DFT results

fluorinated monoclinic HfO2(-111), with 18.3 F per nm², ligand transfer F* + BCl3 → Cl* + BFCl2, which hands Cl to a top Hf atom (originally bonded to 5 F and 3 O; already with 2 Cl in place of as many F; already 2.8 Å from its original site), 1.31 nm² cell / RPBE//r²SCAN+rVV10 (remark: r2SCAN+rVV10 missed its lab check on barriers; a higher saddle may lie on the way; other bonds change too; the saddle covers only part of the step; the starting surface has a lower form; the surface is metastable, as it has a lower form) / reverse barrier from the adsorbed products: 0.54 eV
silicon (100)-(2×1) with a single hydrogen on each dimer atom, etch step (*Si)2(*SiH)SiH + H2O2(g) → (*Si)2SiH(OH) + *SiH(OH) (H2O2 breaking the Si-Si dimer bond), in-plane supercell area: 1.18 nm2 / rev-vdW-DF2//r²SCAN+rVV10 (remark: r2SCAN+rVV10 missed its lab check on barriers; a higher saddle may lie on the way; a lower path may exist; other bonds change too; the etchant has already bound at the start; the saddle covers only part of the step; the saddle may be that of another motion) / energy barrier for the back reaction: 5.22 eV